crystal	system	functional	remark	result
gaseous c-Si6H12	name: cyclohexasilane	r2SCAN-D4//ωB97X-D3(BJ)	not checked against measurements	E(neutral) − E(anion) at the anion's equilibrium geometry 1.33 eV
gaseous HfEtCl	name: chloro(ethyl)hafnium	r2SCAN-D4//ωB97X-D3(BJ)	not checked against measurements	E(neutral) − E(anion) at the anion's equilibrium geometry 0.92 eV
gaseous RuF2(NH2)	name: amidodifluororuthenium	CCSD(T)//ωB97X-D3(BJ)	not checked against measurements	E(neutral) − E(anion) at the anion's equilibrium geometry 2.20 eV
gaseous IrCp(CO)(SMe2)	name: carbonyl(cyclopentadienyl)(dimethyl sulfide)iridium	PBE0-D3(BJ)//ωB97X-D3(BJ)	not checked against measurements; the ion is at best metastable	vertical photodetachment energy of the anion (loosely associated fragments) 1.99 eV